Simulation summary

## gallium nitride (GaN), Cu on the Ga site, charge -1, spin 1/2, about Cs symmetry, nucleus: Ga with 4 N at 1.92 to 1.97 Å, 3.14 Å from the atom with the most spin
HSE06 results
⁶⁹Ga quadrupole coupling constant: -9.31 MHz
EFG asymmetry parameter η: 0.89
Voronoi atomic spin population ρ: 0.002 electrons
integrated s spin density inside the atomic PAW sphere: -0.001 electrons
atomic p spin population ρp (PAW sphere): -0.001 electrons
d-projected spin magnetization within the atom's PAW sphere: 0.002 electrons

## monoclinic gallium oxide, pair made of a native O interstitial and Al on the Ga site, charge -1, spin 1/2, on the Ga site with 6 O at a mean 2.00 Å, about C1 symmetry, nucleus: Ga with 5 O at 1.86 to 1.99 Å, 1.99 Å from the atom with the most spin
HSE06 results
remark: this charge is never the stable one
⁶⁹Ga quadrupole coupling constant: -16.6 MHz
EFG asymmetry parameter η: 0.81
Voronoi atomic spin population ρ: -0.010 electrons
integrated s spin density inside the atomic PAW sphere: -0.005 electrons
atomic p spin population ρp (PAW sphere): -0.007 electrons

## IGZO (InGaZnO4) (P2/m), pair made of antisite Zn on the Ga sublattice and antisite Zn on the Ga sublattice, Ga and Zn ordered in rows, charge -1, spin 1/2, about Cs symmetry, nucleus: Ga with 5 O at 1.88 to 2.03 Å, 4.0 Å from the atom with the most spin, mean of 2 alike
DD-PBE0 on HSE06 geometries results
⁶⁹Ga quadrupole coupling constant: -3.68 MHz
Voronoi atomic spin population ρ: 0.000 electrons